formula & space group & system & method & remark & surface energy γ [J/m²] \\
\hline
(001)-oriented Li$_{3}$LaPd$_{2}$ surface & #12 & - & r²SCAN & - & 0.6 \\
MgPd6Al8 & R-3 & (10-10) surface & r²SCAN & - & 1.4 \\
(121)-oriented Ti$_{5}$VIr$_{6}$ surface & #71 & - & r²SCAN & - & 2.5 \\
(13$\bar{2}$)-oriented Zr$_{2}$WO$_{6}$ surface & #12 & - & r²SCAN+U+rVV10 & - & 1.2 \\
(103)-oriented GdAl$_{4}$ surface & #74 & - & r²SCAN & - & 1.3 \\
(331)-oriented L21 ScPd$_{2}$Al surface & - & - & LDA & - & 1.7 \\
(100)-oriented Zr$_{6}$Ru$_{7}$Al$_{16}$ surface & #225 & - & r²SCAN & - & 2.0 \\
(10$\bar{1}$0)-oriented ScAlCO surface & #186 & - & r²SCAN & may be polar & 3.0 \\
(109)-oriented Nb$_{4}$W$_{5}$ surface & #139 & - & r²SCAN & - & 3.0 \\
(112)-oriented Cu$_{3}$GeSe$_{4}$ surface & #121 & - & r²SCAN & - & 0.5 \\
(001)-oriented Sc$_{2}$RuCu surface & #123 & - & r²SCAN+rVV10 & - & 1.6 \\
(13$\bar{1}$)-oriented CuGe$_{2}$As$_{3}$ surface & #9 & - & r²SCAN & - & 0.7 \\